r2SCAN meta-GGA predicts that TlY₅Te₅ (space group C2/m) has a B0 of 47 GPa.
r2SCAN meta-GGA predicts that Cu₄MnTe₄ (space group C2/m) has a B0 of 48 GPa.
r2SCAN+D4 predicts that Cd(C₅H₃O₂N₂)(N₃) (space group P2₁/c) has a B0 of 16 GPa.
r2SCAN meta-GGA predicts that HfSnSi₄O₁₂ (space group C2/c) has a B0 of 94 GPa.
r2SCAN meta-GGA predicts that ScHfN₂ (space group I4₁/amd) has a B0 of 249 GPa.
r2SCAN meta-GGA predicts that Nb₂Co₃Ge (space group P6₃/mmc) has a B0 of 197 GPa.
r2SCAN meta-GGA predicts that ZrMoMn (space group Imma) has a B0 of 149 GPa.
r2SCAN meta-GGA gives ThRu₂Al₁₀ (space group Cmcm) a B0 of 128 GPa.
r2SCAN meta-GGA predicts that Mo₆FeNi₃N₂ (space group P2₁) has a B0 of 279 GPa.
r2SCAN+rVV10 gives Ca2In2SeS4 (space group P-3m1) a B0 of 42 GPa.
r2SCAN+rVV10 predicts that Rb₂CdGeTe₄ (space group I-42m) has a B0 of 21 GPa.
r2SCAN+U predicts that Cu₂Mg(PO₄)₂ (space group P-1) has a B0 of 113 GPa.
r2SCAN+rVV10 predicts that La3AlTe6 (space group Cmc21) has a B0 of 40 GPa.
r2SCAN meta-GGA gives Mn5Fe2 (space group C2/c) a B0 of 92 GPa.
r2SCAN meta-GGA gives MnCo6Al5 (space group Cmmm) a B0 of 179 GPa.
r2SCAN meta-GGA gives CrPtAl (space group P6₃/mmc) a B0 of 158 GPa.
r2SCAN meta-GGA predicts that BiInS₂ (space group P2₁/m) has a B0 of 47 GPa.
DFT (PBEsol) predicts that Sc5Nb2C7 (space group Cmmm) has a B0 of 159 GPa.
r2SCAN+rVV10 predicts that Hg2SnS4 (space group I-42m) has a B0 of 32 GPa.
r2SCAN meta-GGA gives vysotskite (PdS) (space group P42/m) a B0 of 124 GPa.
r2SCAN meta-GGA gives Zr3BeO (space group Cmcm) a B0 of 140 GPa.
r2SCAN+rVV10 predicts that BaSi₆N₈ (space group Imm2) has a B0 of 174 GPa.
r2SCAN+U gives Ba₂V₃O₈(OH) (space group P2₁/m) a B0 of 82 GPa.
r2SCAN+D4 predicts that Bi₄GeS₄ (space group P-3m1) has a B0 of 34 GPa.
r2SCAN+rVV10 predicts that In₂MoO₆ (space group P321) has a B0 of 167 GPa.
r2SCAN meta-GGA predicts that AgSb₂F₁₂ (space group P-1) has a B0 of 16 GPa.
r2SCAN+rVV10 gives BeAu₂SiTe₄ (space group I-4) a B0 of 62 GPa.
r2SCAN+rVV10 predicts that Y₄Cu₂AuSb₈ (space group P-4m2) has a B0 of 77 GPa.
r2SCAN+rVV10 predicts that Ba5CrN5 (space group C2/m) has a B0 of 38 GPa.
r2SCAN meta-GGA predicts that FeNbO₄ (space group C2/m) has a B0 of 177 GPa.
r2SCAN+U predicts that V₄O₅(PO₄)₂ (space group P1) has a B0 of 116 GPa.
r2SCAN+rVV10 predicts that Li12RhZn6 (space group R-3) has a B0 of 30 GPa.